Within r2SCAN+U, MgNiTi₂O₆ (magnesium nickel titanium oxide) (R3, no. 146) is found to have an occupation n_3d per Ni atom of 8.2, a centroid of the occupied Ni 3d PDOS (E_VBM = 0) of -2.30 eV, an occupation n_3d per Ti atom of 1.9, a centroid of the occupied Ti 3d PDOS (E_VBM = 0) of -3.09 eV, an occupation n_2p per O atom of 5.1 and a centroid of the occupied O 2p PDOS (E_VBM = 0) of -2.44 eV.

Within r2SCAN+rVV10, CuLa₂CsTeSe₃ (Cmcm, no. 63) is found to have an occupation n_5p per Cs atom of 6.0, a centroid of the occupied Cs 5p PDOS (E_VBM = 0) of -8.13 eV, an occupation n_5d per La atom of 1.9, an occupation n_4f per La atom of 0.2, a centroid of the occupied La 4f PDOS (E_VBM = 0) of -1.31 eV and an occupation n_3d per Cu atom of 9.8.

Within DFT-r2SCAN, the Ag-Zn-In compound Ag₄ZnIn (C2/m, no. 12) is found to have an occupation n_4d per Ag atom of 9.8, a centroid of the occupied Ag 4d PDOS (EF = 0) of -5.10 eV, an occupation n_3d per Zn atom of 10, a centroid of the occupied Zn 3d PDOS (EF = 0) of -7.75 eV, an occupation n_5s per In atom of 1.5 and a centroid of the occupied In 5s PDOS (EF = 0) of -5.92 eV.

Within DFT-r2SCAN, the Ca-Au-Zn-Ga compound CaAu₂ZnGa₂ (P3̄m1, no. 164) is found to have an occupation n_5d per Au atom of 9.6, a centroid of the occupied Au 5d PDOS (EF = 0) of -5.38 eV, an occupation n_3d per Zn atom of 10, a centroid of the occupied Zn 3d PDOS (EF = 0) of -7.85 eV, an occupation n_4s per Ga atom of 1.5 and a centroid of the occupied Ga 4s PDOS (EF = 0) of -6.59 eV.